Calculated properties

RPBE gives P substituting for Cu at the Σ5 (210)[001] symmetric tilt grain boundary in fcc Cu (one P atom per 0.14 nm² of boundary, pulled along its normal at 0 K with the lateral lattice held, 30-site bicrystal 3.6 Å across at its narrowest with boundaries 12 Å apart, strain counted from the clean bicrystal's length, tension positive) a normal stress at 0% elongation of 2.2 GPa, a normal stress at 3% elongation of 6.1 GPa, a normal stress at 6% elongation of 9.0 GPa, a normal stress at 9% elongation of 11.1 GPa, a normal stress at 10.5% elongation of 11.9 GPa and a normal stress at 11.25% elongation of 9.9 GPa.